Calculated properties

Within HSE06, tetragonal YRhPb in #129 is found to have a density of electronic states g(E) within roughly 0.4 eV on either side of the Fermi level of 0.423 states/eV per atom and a highest Γ-point phonon frequency of the simulation cell of 174.7 cm^-1.
Within PBEsol, orthorhombic Sc<sub>3</sub>Co<sub>2</sub>PdAg<sub>3</sub>Zn<sub>3</sub> in #44 is found to have a density of electronic states g(E) within roughly 0.4 eV on either side of the Fermi level of 0.641 states/eV per atom, a DOS spin polarization near E<sub>F</sub> of -3.93 %, a largest atomic spin magnetic moment of 0.426 μB and a mixing energy relative to ScPdAgZn and ScCoAgZn in the F-43m structure of -2.925 meV atom⁻¹.
Fe4Ga4SiGe in C2/m was studied in PBEsol+SOC (remark: not the ground state), where its density of electronic states g(E) within roughly 0.4 eV on either side of the Fermi level equals 0.809 states/eV per atom, its largest atomic spin magnetic moment equals 1.607 μB and its max. abs. orbital moment on a single atom equals 0.065 μB.
Within PBEsol+SOC, In7SnPb in P312 is found to have a density of electronic states g(E) within roughly 0.4 eV on either side of the Fermi level of 0.464 states/eV per atom.
trigonal Ti<sub>3</sub>Mo<sub>2</sub>Si<sub>3</sub>C<sub>8</sub> in #156 was studied in r2SCAN, where its density of electronic states g(E) within roughly 0.4 eV on either side of the Fermi level equals 0.324 states/eV per atom.
Within r2SCAN, ScS in P63/mmc is found to have a density of electronic states g(E) within roughly 0.4 eV on either side of the Fermi level of 0.590 states/eV per atom.
orthorhombic NbW<sub>2</sub>Mo<sub>9</sub> in #71 was studied in MN15-L, where its density of electronic states g(E) within roughly 0.4 eV on either side of the Fermi level equals 0.579 states/eV per atom.
Within r2SCAN+SOC, orthorhombic HfMoZrCN<sub>2</sub> in #63 is found to have a density of electronic states g(E) within roughly 0.4 eV on either side of the Fermi level of 0.532 states/eV per atom.
Within r2SCAN+rVV10, Zr5MoN6 in P-3m1 is found to have a density of electronic states g(E) within roughly 0.4 eV on either side of the Fermi level of 0.428 states/eV per atom.
Within SOGGA, orthorhombic BaRhCoAs<sub>2</sub> in #22 is found to have a density of electronic states g(E) within roughly 0.4 eV on either side of the Fermi level of 0.734 states/eV per atom.
monoclinic Cu<sub>5</sub>Ag in #10 was studied in r2SCAN, where its density of electronic states g(E) within roughly 0.4 eV on either side of the Fermi level equals 0.294 states/eV per atom and its highest Γ-point phonon frequency of the simulation cell equals 245.6 cm^-1.
orthorhombic Ba<sub>4</sub>Pd<sub>4</sub>Te<sub>3</sub>Se in #44 (+3% biaxial strain in (010), no Poisson relaxation) was studied in PBEsol, where its density of electronic states g(E) within roughly 0.4 eV on either side of the Fermi level equals 0.083 states/eV per atom, its strain energy per atom equals 25.06 meV atom⁻¹ and its average in-plane stress (tensile positive) equals 4.558 GPa.
Within HSE06, trigonal Ga<sub>3</sub>N<sub>2</sub>As in #156 (biaxial ε<sub>∥</sub> = -2%, (10-10) plane) is found to have a density of electronic states g(E) within roughly 0.4 eV on either side of the Fermi level of 0.049 states/eV per atom, a strain energy per atom of 10.06 meV atom⁻¹ and an average in-plane stress (tensile positive) of -5.590 GPa.
monoclinic ScCuAl<sub>2</sub> in #12 was studied in PBEsol, where its density of electronic states g(E) within roughly 0.4 eV on either side of the Fermi level equals 0.519 states/eV per atom and its highest Γ-point phonon frequency of the simulation cell equals 373.6 cm^-1.
tetragonal Nb<sub>5</sub>VAl<sub>2</sub> in #139 was studied in HSE03, where its density of electronic states g(E) within roughly 0.4 eV on either side of the Fermi level equals 0.577 states/eV per atom, its G<sub>H</sub> equals 47.92 GPa, its aggregate Young's modulus Y (VRH) equals 131.1 GPa, its highest Γ-point phonon frequency of the simulation cell equals 320.9 cm^-1, its mixing energy relative to V<sub>3</sub>Al and Nb<sub>3</sub>Al in the P4/mmm structure equals 22.60 meV atom⁻¹ and its Poisson's ratio (Voigt–Reuss–Hill average) equals 0.367.
orthorhombic Zr<sub>3</sub>PdPt<sub>2</sub>Zn<sub>3</sub>In<sub>3</sub> in #44 was studied in HSEsol, where its density of electronic states g(E) within roughly 0.4 eV on either side of the Fermi level equals 0.294 states/eV per atom and its mixing energy relative to ZrPtZnIn and ZrPdZnIn in the F-43m structure equals -1.018 meV atom⁻¹.